{"compound": "monoclinic P21/c Hf₀.₂₅Zr₀.₇₅O₂ with 12.5% cation-site La doping and 3.12% of O sites vacant for charge compensation", "system": "σ = 0, single SQS configuration, Zr₂₁Hf₇La₄O₆₂", "method": "HSE", "remark": "not checked against measurements", "mean optical permittivity": 4.36}
{"compound": "crystalline silicon (Fd-3m) with 3.9×10²⁰ cm⁻³ of indium impurities occupying 0.781% of the lattice sites", "system": "periodic dopants in the neutral charge state, lattice vectors of the r2SCAN-relaxed undoped host, spin-orbit effects omitted", "method": "r²SCAN", "remark": "not checked against measurements", "Fermi level below the valence band edge [eV]": 0.156, "Fermi level below the conduction band edge [eV]": 0.817}
{"compound": "Ru(0001) with 0.25 ML of O in hcp hollows, (2×2)", "system": "band of the C-C stretch of CH bonded to two C and Pt (mixed with the bend of CH bonded to two C and Pt; antisymmetric deformation of CH3 bonded to Pt; the highest in wavenumber of 4 such; one mode per cell) at the reacting site after the step Pt(MeCp)Me3 → C9H15Pt* + H* (Pt(MeCp)Me3 dissociates at a C-H bond of the ring's methyl), 1.0 nm² surface cell", "method": "r2SCAN+rVV10", "remark": "such values missed their lab check in r2SCAN+rVV10; the product may have lower forms", "harmonic wavenumber [cm-1]": 1446, "harmonic wavenumber with D in place of H [cm-1]": 1370}
{"compound": "cubic diamond (C)", "system": "Mg-vacancy pair (Mg_C–Vac_C), charge -3, spin 1/2, about Ci symmetry, nucleus: C with 3 C at 1.49 to 1.51 Å and 1 Mg at 2.07 Å, with the most spin, mean of 2 alike", "method": "HSE", "isotropic ¹³C hyperfine coupling a [MHz]": 85.5, "axial ¹³C hyperfine coupling b (A∥ = a + 2b) [MHz]": 24.2, "net spin on the atom (in its Voronoi cell) [electrons]": 0.210, "net s spin on the atom (in its PAW sphere) [electrons]": 0.016, "net p spin on the atom (in its PAW sphere) [electrons]": 0.132}
{"compound": "a-In–Ga–Zn–O with cation ratio In:Ga:Zn = 3:1:1", "system": "defects: none", "method": "r2SCAN with semicore states", "remark": "such values missed their lab check; a learned potential made the glass", "mean size of the quadrupole coupling C_Q of ¹⁷O (mean over 8 quenched samples) [MHz]": 3.34, "mean size of the quadrupole coupling C_Q of ¹⁷O (lowest of 8 quenched samples) [MHz]": 3.06, "mean size of the quadrupole coupling C_Q of ¹⁷O (highest of 8 quenched samples) [MHz]": 3.56, "scatter (1σ) of the mean size of the quadrupole coupling C_Q of ¹⁷O (over 8 quenched samples) [MHz]": 0.16, "mean size of the quadrupole coupling C_Q of ⁶⁷Zn (mean over 8 quenched samples) [MHz]": 23.0, "mean size of the quadrupole coupling C_Q of ⁶⁷Zn (lowest of 8 quenched samples) [MHz]": 19.9}
{"compound": "monoclinic HfO2", "space_group": "P21/c", "system": "N on O's site next to Sn on Hf's site, charge +2, spin 1/2, on the O site with 3 Hf at a mean 2.08 Å, about C1 symmetry, nucleus: O with 3 Hf at 2.05 to 2.15 Å, 2.6 Å from the atom with the most spin", "method": "HSE", "principal ¹⁷O hyperfine value (smallest in size) [MHz]": -0.50, "principal ¹⁷O hyperfine value (middle in size) [MHz]": -0.93, "principal ¹⁷O hyperfine value (largest in size) [MHz]": -17.0, "core-polarization part of the isotropic ¹⁷O hyperfine coupling [MHz]": 4.37}
{"compound": "wurtzite AlN", "space_group": "P63mc", "system": "Ge on Al's site next to Y on Al's site, charge +1, atom: Y with 5 N at 2.14 to 2.90 Å, part of the defect", "method": "PBEsol ΔSCF on r2SCAN geometries", "remark": "such values missed their lab check, which had only other elements", "core-level Y 3d binding-energy shift (relative to Y on Al's site at charge 0) [eV]": 0.56}
{"compound": "F-doped amorphous In-Zn-O (one F_O, In:Zn = 1:1)", "system": "O site with d(O–Zn) = 1.93 Å and d(O–In) = 2.11, 2.13, 2.62 Å in the defect-free cell", "method": "r²SCAN", "remark": "a learned potential made the glass; not checked against measurements; one site in one model", "Fermi level, counted upwards from the conduction band minimum, at which the ion takes two electrons and parts into a neutral O vacancy and a distant ion (charge +1) [eV]": 0.79}